DFT results

compound & space group & system & theory & vacuum work function [eV] \\
\hline
CaMnFeP$_{2}$ & I-4m2, tetragonal & (103) surface, Mn-terminated, with P beneath & r2SCAN & 3.31 \\
Na2Ti2Sb2O & I4/mmm & (103) surface, ending in half a plane of Ti over Na & r2SCAN & 3.18 \\
Ca$_{2}$Pd$_{2}$Si & Fdd2, orthorhombic & (010) surface, Ca-terminated, with 2 Pd beneath & r2SCAN & 2.59 \\
CuTiSn$_{2}$S$_{5}$ & Cmc2$_{1}$, orthorhombic & (001) surface, SnS-terminated, with S beneath & r²SCAN+rVV10 & 5.21 \\
La$_{2}$PtAs$_{2}$ & P6$_{3}$/mmc, hexagonal & (10-10) surface, terminated by As (out of La$_{2}$As), with 2 La (out of La$_{2}$As) and Pt$_{2}$As$_{2}$ beneath & r²SCAN+rVV10 & 3.68 \\
WPt$_{2}$ & Immm, orthorhombic & (011) surface, Pt-terminated, with W beneath & r2SCAN & 5.40 \\
Nb$_{6}$MnRh & Pm-3, cubic & (100) surface, Nb$_{2}$Mn-terminated, with Nb beneath & r2SCAN & 4.28 \\
ZnIn$_{4}$Ga & I422, tetragonal & (101) surface, terminated by a half-occupied layer of In, with Ga beneath & r2SCAN & 4.13 \\
LaSi$_{10}$ & P6$_{3}$/mmc, hexagonal & (11-20) surface, terminated by 2 Si, with Si beneath & r2SCAN & 4.43 \\
W3Mo & P2/m & (001) surface, ending in half a plane of Mo over W & r2SCAN & 4.28 \\
Sc$_{4}$InN$_{3}$ & P6$_{3}$/mmc, hexagonal & (10-11) surface, Sc-terminated, with N (out of ScN), In, Sc, Sc, Sc, N, N, ScN, Sc, In, N and Sc beneath & r2SCAN & 3.01 \\
CaIr$_{2}$P$_{2}$ & P3$_{2}$21, trigonal & (0001) surface, P-terminated, with CaIr beneath & r2SCAN & 4.01 \\
V3B2 & P4/mbm & (100) surface, ending in V over B & r2SCAN & 4.09 \\
Ir$_{3}$Sn$_{7}$ & Im-3m, cubic & (110) surface, terminated by a half-occupied layer of Sn, with IrSn$_{2}$ beneath & r2SCAN & 4.21 \\
Mg3W2Al18 & Fd-3m & (111) surface, ending in Mg over 3 Al & r2SCAN & 4.12 \\
iron monoaluminide & P4/mmm, tetragonal & (001) surface, Fe-terminated, with Al beneath & r2SCAN & 3.74 \\
AuIn$_{4}$S$_{3}$ & Pmmn, orthorhombic & (010) surface, terminated by a half-occupied layer of In, with AuIn$_{2}$S beneath & r²SCAN+rVV10 & 4.08 \\
La$_{2}$Rh$_{6}$B & Fm-3m, cubic & (110) surface, terminated by a half-occupied layer of Rh, with La$_{2}$Rh$_{2}$B beneath & r2SCAN & 3.64 \\
BaLu$_{2}$O$_{4}$ & Pnma, orthorhombic & (101) surface, Lu-terminated, with BaO beneath & r2SCAN & 3.73 \\
Zr6FeTe2 & P-62m & (21-30) surface, ending in Zr over Te, 2 Zr and Fe & r2SCAN & 3.20 \\
TiNbC2 & R-3m & (10-14) surface, ending in TiNbC2 over TiNbC2 & r2SCAN & 3.83 \\
C15 ScIr2 & Fd-3m & (110) surface, ending in half a plane of Ir over ScIr & r2SCAN & 4.34 \\
SrAu$_{6}$In$_{4}$ & P-6, hexagonal & (11-20) surface, terminated by a half-occupied layer of In, with In and Au beneath & r2SCAN & 4.24 \\
Ca$_{3}$MgNi$_{2}$ & C2/m, monoclinic & (201) surface, Ca-terminated, with Mg and 2 Ni beneath & r²SCAN+rVV10 & 2.82 \\
ScHf$_{2}$Zr$_{3}$N$_{6}$ & C2/m, monoclinic & (001) surface, terminated by a half-occupied layer of ScHf$_{2}$, with 3 N beneath & r2SCAN & 3.62 \\
ordered Sn$_{0.5}$Ge$_{0.5}$ & P6$_{3}$mc, hexagonal & (10-11) surface, terminated by a half-occupied layer of Sn, with Ge beneath & r2SCAN & 4.26 \\
Y6Al2O & Fm-3m & (100) surface, ending in Y4O over Y2Al2 & r2SCAN & 3.23 \\
La$_{2}$Rh$_{3}$Al$_{9}$ & Cmcm, orthorhombic & (001) surface, terminated by 2 Al, with Al beneath & r2SCAN & 4.41 \\
magnesium bismuthate & P4$_{2}$/mnm, tetragonal & (201) surface, O-terminated, with Bi, O, O and Mg beneath & r2SCAN & 5.46 \\
Mg3RuPd2Sn3 & P-62m & (11-21) surface, ending in 2 Pd over 2 Mg & r2SCAN & 4.03 \\
YNb$_{6}$Sn$_{6}$ & P6/mmm, hexagonal & (10-10) surface, terminated by 2 Sn, with 4 Nb beneath & r2SCAN & 4.19 \\
Mg$_{2}$V$_{4}$O$_{9}$ & C2/c, monoclinic & (001) surface, V-terminated, with 3 O and V beneath & r2SCAN & 3.70 \\